Compound; Space group; Theory; Remark; Result
Ni3UO6; P-1; r2SCAN+rVV10; -; "largest atomic moment 1.61 μB; magnetisation 0.00 T; lead of parallel spins over the best other order -2.8 meV per magnetic atom"
Mn₃Ba₂O₈; C2/m; DFT-r2SCAN; -; "largest atomic moment 2.51 μB; magnetisation 0.00 T; lead of parallel spins over the best other order -25 meV per magnetic atom"
EuIrPt; Imma; DFT-r2SCAN; -; "largest atomic moment 6.74 μB; magnetisation 1.37 T; size of the spin polarisation at Fermi level 67 %; lead of parallel spins over the best other order 41 meV per magnetic atom"
LiCr3O8; Pnnm; r2SCAN+U; -; "largest atomic moment 2.36 μB; magnetisation 0.00 T; lead of parallel spins over the best other order -11.6 meV per magnetic atom"
Co₂YCaO₆; Amm2; DFT-r2SCAN; the magnetic order is undecided; "largest atomic moment 0.35 μB; magnetisation 0.12 T; size of the spin polarisation at Fermi level 100 %; lead of parallel spins over the best other order -0.1 meV per magnetic atom"
ReMnNdO₆; P2₁; DFT-r2SCAN; 4f moments left out; "largest atomic moment 3.89 μB; magnetisation 0.00 T; lead of parallel spins over the best other order -28 meV per magnetic atom"
Ga₂Co₂Mn; P3̄m1; DFT-r2SCAN; -; "largest atomic moment 3.45 μB; magnetisation 0.00 T; size of the spin polarisation at Fermi level 0.0 %; lead of parallel spins over the best other order -36 meV per magnetic atom"
W₂FeO₆; P4₂/mnm; DFT-r2SCAN; -; "largest atomic moment 3.29 μB; magnetisation 0.00 T; lead of parallel spins over the best other order -1 meV per magnetic atom"